Simulation summary

YBiO$_{2}$Se in Cmcm, orthorhombic was studied in hybrid DFT (HSE06), where its crystal density equals 7.604 g/cm^3, its mean nearest-neighbour distance equals 2.458 Å, its a equals 5.442 Å, its length of lattice vector b equals 12.07 Å, its c-axis lattice parameter equals 5.435 Å and its average distance between Bi and its 4 nearest neighbours equals 2.266 Å.

Mg$_{4}$ZrTiO$_{8}$ in P-1, triclinic was studied in DFT (r2SCAN), where its crystal density equals 3.534 g/cm^3, its mean nearest-neighbour distance equals 1.962 Å, its a equals 5.699 Å, its length of lattice vector b equals 6.005 Å, its c-axis lattice parameter equals 6.011 Å and its average distance between Zr and its 6 nearest neighbours equals 2.110 Å.

Within DFT (r2SCAN), Ba$_{3}$Cd$_{4}$Au$_{4}$ in Immm, orthorhombic is found to have a crystal density of 9.120 g/cm^3, a mean nearest-neighbour distance of 3.026 Å, an a of 4.640 Å, a length of lattice vector b of 8.209 Å, a c-axis lattice parameter of 15.77 Å and an average distance between Cd and its 10 nearest neighbours of 3.241 Å.

ZrTi$_{2}$Ir$_{2}$RhIn$_{3}$ in Amm2, orthorhombic was studied in DFT (r2SCAN), where its crystal density equals 10.71 g/cm^3, its mean nearest-neighbour distance equals 2.697 Å, its a equals 3.128 Å, its length of lattice vector b equals 13.44 Å, its c-axis lattice parameter equals 7.513 Å and its average distance between Zr and its 13 nearest neighbours equals 3.011 Å.

Ba$_{2}$HfZr$_{2}$O$_{8}$ in C2/m, monoclinic was studied in DFT (r2SCAN), where its crystal density equals 5.905 g/cm^3, its mean nearest-neighbour distance equals 2.153 Å, its a equals 12.54 Å, its length of lattice vector b equals 6.635 Å, its c-axis lattice parameter equals 5.513 Å and its cell angle beta (conventional cell) equals 110.5 degrees.

Within DFT (r2SCAN), SrCaYO$_{3}$ in C2/m, monoclinic is found to have a crystal density of 4.951 g/cm^3, a mean nearest-neighbour distance of 2.403 Å, an a of 18.15 Å, a length of lattice vector b of 3.455 Å, a c-axis lattice parameter of 5.996 Å and a cell angle beta (conventional cell) of 109.3 degrees.

Within r²SCAN+rVV10, Mo$_{2}$Te$_{3}$S in Cm, monoclinic is found to have a crystal density of 6.884 g/cm^3, a mean nearest-neighbour distance of 2.562 Å, an a of 11.92 Å, a length of lattice vector b of 6.877 Å, a c-axis lattice parameter of 8.104 Å and a cell angle beta (conventional cell) of 118.2 degrees.

Within DFT (r2SCAN), Zr4Fe2As3 in Amm2 is found to have a crystal density of 7.468 g/cm^3, a mean nearest-neighbour distance of 2.617 Å, an a of 3.659 Å, a length of lattice vector b of 12.14 Å, a c-axis lattice parameter of 7.020 Å and an average distance between Zr and its 11 nearest neighbours of 2.950 Å.

Within DFT (r2SCAN), Cd$_{4}$ZnSSe$_{4}$ in Imm2, orthorhombic is found to have a crystal density of 5.329 g/cm^3, a mean nearest-neighbour distance of 2.571 Å and an average distance between Se and its 4 nearest neighbours of 2.606 Å.

Ir$_{2}$SnPb$_{7}$ in Cm, monoclinic was studied in DFT (r2SCAN), where its crystal density equals 12.30 g/cm^3, its mean nearest-neighbour distance equals 2.836 Å, its a equals 9.408 Å, its length of lattice vector b equals 9.360 Å, its c-axis lattice parameter equals 5.990 Å and its cell angle beta (conventional cell) equals 90.31 degrees.

Within DFT (r2SCAN), La$_{3}$Zn$_{2}$CdGa$_{9}$ in F222, orthorhombic is found to have a crystal density of 7.019 g/cm^3, a mean nearest-neighbour distance of 2.681 Å, an a of 6.201 Å, a length of lattice vector b of 10.55 Å, a c-axis lattice parameter of 18.62 Å and an average distance between Zn and its 4 nearest neighbours of 2.565 Å.

Zn$_{2}$AgF$_{5}$ in Cmcm, orthorhombic was studied in hybrid DFT (HSE06), where its crystal density equals 5.178 g/cm^3, its mean nearest-neighbour distance equals 2.075 Å, its a equals 3.961 Å, its length of lattice vector b equals 10.59 Å, its c-axis lattice parameter equals 10.20 Å and its average distance between Zn and its 6 nearest neighbours equals 2.054 Å.

Zr2Pt2Te3Se5 in Pm was studied in r²SCAN+rVV10, where its crystal density equals 7.286 g/cm^3, its mean nearest-neighbour distance equals 2.659 Å, its a equals 6.669 Å, its length of lattice vector b equals 3.853 Å, its c-axis lattice parameter equals 11.98 Å and its cell angle beta (conventional cell) equals 90.09 degrees.

Hf$_{2}$SnN$_{4}$ in Cmcm, orthorhombic was studied in hybrid DFT (HSE06), where its crystal density equals 10.52 g/cm^3, its mean nearest-neighbour distance equals 2.147 Å, its a equals 3.082 Å, its length of lattice vector b equals 10.22 Å, its c-axis lattice parameter equals 10.66 Å and its average distance between Sn and its 6 nearest neighbours equals 2.285 Å.

Within r²SCAN+D3(BJ), Zr$_{3}$TiSe$_{8}$ in P-3m1, trigonal is found to have a crystal density of 5.363 g/cm^3, a mean nearest-neighbour distance of 2.624 Å, an a of 7.461 Å, a c-axis lattice parameter of 6.123 Å, an average distance between Ti and its 6 nearest neighbours of 2.586 Å and an average distance between Zr and its 6 nearest neighbours of 2.680 Å.

Zn$_{4}$Hf$_{3}$SnO$_{12}$ in P-1, triclinic was studied in DFT (r2SCAN), where its crystal density equals 8.229 g/cm^3, its mean nearest-neighbour distance equals 2.021 Å, its a equals 5.307 Å, its length of lattice vector b equals 5.379 Å, its c-axis lattice parameter equals 7.829 Å and its average distance between Hf and its 6 nearest neighbours equals 2.078 Å.

Within DFT (r2SCAN), Pd$_{3}$TeS$_{2}$ in R32, rhombohedral is found to have a crystal density of 7.785 g/cm^3, a mean nearest-neighbour distance of 2.548 Å, an a of 6.617 Å, a c-axis lattice parameter of 17.25 Å, an average distance between Te and its 6 nearest neighbours of 2.706 Å and an average distance between S and its 6 nearest neighbours of 2.601 Å.

Mn10FeCoNi8 in I4/m was studied in DFT (r2SCAN), where its crystal density equals 7.655 g/cm^3, its mean nearest-neighbour distance equals 2.503 Å, its a equals 9.196 Å, its c-axis lattice parameter equals 5.816 Å, its average distance between Fe and its 8 nearest neighbours equals 2.490 Å and its average distance between Co and its 8 nearest neighbours equals 2.492 Å.

Zn$_{3}$CdTa$_{2}$N$_{6}$ in C2, monoclinic was studied in DFT-PBEsol, where its crystal density equals 8.778 g/cm^3, its mean nearest-neighbour distance equals 1.993 Å, its a equals 5.171 Å, its length of lattice vector b equals 10.65 Å, its c-axis lattice parameter equals 5.213 Å and its cell angle beta (conventional cell) equals 95.99 degrees.

SbNSe in P2$_{1}$/c, monoclinic was studied in rev-vdW-DF2, where its crystal density equals 3.825 g/cm^3, its mean nearest-neighbour distance equals 2.095 Å, its a equals 8.774 Å, its length of lattice vector b equals 4.672 Å, its c-axis lattice parameter equals 9.201 Å and its cell angle beta (conventional cell) equals 98.55 degrees.

CsK$_{2}$I$_{2}$Br in Cmmm, orthorhombic was studied in DFT (r2SCAN), where its crystal density equals 3.149 g/cm^3, its mean nearest-neighbour distance equals 3.451 Å, its a equals 7.319 Å, its length of lattice vector b equals 21.45 Å, its c-axis lattice parameter equals 7.318 Å and its average distance between Br and its 6 nearest neighbours equals 3.602 Å.

Within DFT (r2SCAN), Y5ScIn2N2 in I4/mmm is found to have a crystal density of 5.766 g/cm^3, a mean nearest-neighbour distance of 2.544 Å, an a of 6.794 Å, a c-axis lattice parameter of 9.323 Å, an average distance between Sc and its 2 nearest neighbours of 2.234 Å and an average distance between Y and its 2 nearest neighbours of 2.409 Å.

Cs$_{2}$Li$_{2}$TiSe$_{4}$ in C222, orthorhombic was studied in hybrid DFT (HSE06), where its crystal density equals 3.830 g/cm^3, its mean nearest-neighbour distance equals 2.723 Å, its a equals 6.290 Å, its length of lattice vector b equals 14.17 Å, its c-axis lattice parameter equals 6.259 Å and its average distance between Cs and its 14 nearest neighbours equals 3.994 Å.

HfUN$_{2}$ in P4/mmm, tetragonal was studied in DFT-PBEsol, where its crystal density equals 14.63 g/cm^3, its mean nearest-neighbour distance equals 2.314 Å, its average distance between U and its 6 nearest neighbours equals 2.328 Å and its average distance between Hf and its 6 nearest neighbours equals 2.328 Å.

Within DFT (r2SCAN), La8AsP3Se4 in C2 is found to have a crystal density of 5.825 g/cm^3, a mean nearest-neighbour distance of 3.004 Å, an a of 8.640 Å, a length of lattice vector b of 17.23 Å, a c-axis lattice parameter of 7.455 Å and a cell angle beta (conventional cell) of 125.0 degrees.

Al2In3NAs3Sb in Cm was studied in DFT (r2SCAN), where its crystal density equals 5.255 g/cm^3, its mean nearest-neighbour distance equals 2.336 Å, its a equals 21.16 Å, its length of lattice vector b equals 4.129 Å, its c-axis lattice parameter equals 5.688 Å and its cell angle beta (conventional cell) equals 105.2 degrees.

Within DFT (r2SCAN), W$_{2}$CoRh in P1, triclinic is found to have a crystal density of 15.95 g/cm^3, a mean nearest-neighbour distance of 2.604 Å, an a of 5.128 Å, a length of lattice vector b of 5.431 Å, a c-axis lattice parameter of 6.909 Å and an average distance between Co and its 12 nearest neighbours of 2.678 Å.

CaHfBr$_{6}$ in Pmma, orthorhombic was studied in r²SCAN+D3(BJ), where its crystal density equals 5.329 g/cm^3, its mean nearest-neighbour distance equals 2.807 Å, its a equals 8.954 Å, its length of lattice vector b equals 3.785 Å, its c-axis lattice parameter equals 12.84 Å and its average distance between Hf and its 8 nearest neighbours equals 2.802 Å.

Co$_{4}$Ga in I4/m, tetragonal was studied in DFT-PBEsol, where its crystal density equals 9.374 g/cm^3, its mean nearest-neighbour distance equals 2.432 Å, its a equals 5.545 Å, its c-axis lattice parameter equals 3.519 Å and its average distance between Co and its 12 nearest neighbours equals 2.480 Å.

Within DFT (r2SCAN), ScZrFeSi$_{2}$ in C2/m, monoclinic is found to have a crystal density of 5.172 g/cm^3, a mean nearest-neighbour distance of 2.455 Å, an a of 9.836 Å, a length of lattice vector b of 3.911 Å, a c-axis lattice parameter of 9.475 Å and a cell angle beta (conventional cell) of 119.0 degrees.

Within r²SCAN+D3(BJ), Nb2MoWSe8 in Pmm2 is found to have a crystal density of 7.154 g/cm^3, a mean nearest-neighbour distance of 2.543 Å, an a of 3.378 Å, a length of lattice vector b of 12.88 Å, a c-axis lattice parameter of 5.856 Å and an average distance between Mo and its 6 nearest neighbours of 2.543 Å.

W$_{2}$Pt$_{6}$CuAg$_{3}$ in I4mm, tetragonal was studied in DFT (r2SCAN), where its crystal density equals 17.16 g/cm^3, its mean nearest-neighbour distance equals 2.732 Å, its a equals 3.963 Å, its c-axis lattice parameter equals 23.73 Å, its average distance between Cu and its 12 nearest neighbours equals 2.792 Å and its average distance between Ag and its 12 nearest neighbours equals 2.840 Å.